DFT results

Task: estimate the DFT-PBEsol result for silicon on the tin site (next to 1 Ge and 3 Sn) in SnGe2 (Cm) (1 of 12 replaced) (remark: doubtful: the average over energy may be far from the value at the Fermi level itself, and can even change the other way).
Answer: density of states within about 0.4 eV of the Fermi level 0.117 states/eV per atom

Q: What does DFT-PBEsol give for a neutral platinum monovacancy in FePtCu (Imm2) (27-atom supercell)?
A: The density of states within about 0.4 eV of the Fermi level is 0.637 states/eV per atom, the spin polarisation near the Fermi level is -46.31 %, the net spin moment of the cell is 29.07 μB and the largest spin moment on one atom is 2.984 μB.